Calculated properties

An Al atom (bonded to 4 O at 1.72 to 1.78 Å; 3.4 Å from the defect's centre; 0.9 Å into the amorphous InGaZnO4 from the interface) at an O vacancy with added 2 F (charge 0; 0.5 Å into the amorphous Al2O3 from the interface) in a stack of non-crystalline Al2O3 layer over a non-crystalline InGaZnO4 underlayer was studied in HSE06 (remark: one small model of the interface; includes a wider rearrangement of the stack; atoms move off their sites), where its aluminum partial atomic charge (IAO scheme, ground state) equals 1.24 e.